| Formula | Symmetry | Case | Functional | Remark | Result |
|---|---|---|---|---|---|
| ZnPI | Cmcm | - | HSE06+D3(BJ) | - | lowest optical phonon at the zone centre (negative if imaginary) 29.35 cm⁻¹ |
| RbKAlF$_{5}$ | Pmmm | - | PBEsol | without LO-TO splitting | top optical phonon 620 cm⁻¹ |
| Fr2CsH3 | I4/mmm | on the lattice of Fr2RbH3 | r²SCAN | - | static permittivity 9 |
| Li2LuYSe4 | P2/m | - | PET-MAD-S 1.6 (machine-learned potential) | - | lowest optical phonon at the zone centre (negative if imaginary) 64.22 cm⁻¹ |
| InGaB$_{2}$N$_{4}$ | I$\bar{4}$2m | pressure: 4.5 GPa | HSE06 | - | calculated band gap 3.4 eV |
| Mg2Ge2PAs3 | C2 | - | sX-LDA | - | calculated band gap 1.4 eV |
| Pb$_{2}$Ge$_{3}$SeTe$_{4}$ | Imm2 | - | LDA | - | calculated smallest direct gap 0.443 eV |
| HgZnSn2P4 | I-4 | - | r²SCAN | - | volume 24 Å³ per atom |